First-principles data

fluorinated monoclinic HfO2(001), with 7.6 bridging F per nm², Cl atom (in Cl3Si; bonded to Si; one of 2 alike) of reacted SiCl4 (split into Cl3Si (on Hf and O) and Cl (on Hf)), coverage 0.95 per nm²; r²SCAN+rVV10 (remark: one of several forms of this termination; the surface is metastable, as it has a lower form; other products may be lower); r(Cl-Si) 2.01 angstrom; z − z(top heavy atom of the adsorbate-free surface) 2.6 angstrom
Cl-terminated Si(100)-(2×1) (one Cl per dimer atom), surface Cl atom (bonded to Si of the adsorbate; 0.1 Å below the adsorbate-free surface's top heavy atom) beside reacted SiCl2 (turned into Cl3Si (with Cl from the slab, on Si)), coverage 0.85 × 10¹⁴ cm⁻²; r²SCAN+rVV10 (remark: other products may be lower); distance from surface Cl to the bonded Si atom of the adsorbate 2.05 angstrom
clean amorphous Al₂O₃, Cl atom (bonded to Si, and to Al of the surface) of intact adsorbed SiMe3Cl, coverage 0.90 × 10¹⁴ cm⁻²; r²SCAN+rVV10 (remark: one small patch, and a learned potential made the glass; at best metastable, as a reacted form is lower); r(Cl-Si) 2.16 angstrom; bond length between adsorbate Cl and surface Al 2.43 angstrom; z − z(top heavy atom of the adsorbate-free surface) 1.9 angstrom
bare TiN(100), Cl atom (in Cl3Si; bonded to Si; one of 2 alike) of the adsorbed product of the step Si2Cl6 → SiCl3* + SiCl3* (SiCl3 = trichlorosilyl), coverage 0.86 per nm²; r²SCAN+rVV10 (remark: the product may have lower forms); r(Cl-Si) 2.07 angstrom; z − z(top heavy atom of the adsorbate-free surface) 4.3 angstrom